Al₃InC₂O₂ (P3m1) | SevenNet-0 (machine-learned potential) (remark: doubtful: the cell and its end members may not have kept one structure) | ΔE_mix vs. P3m1 In₂CO and P3m1 Al₂CO 37.21 meV/atom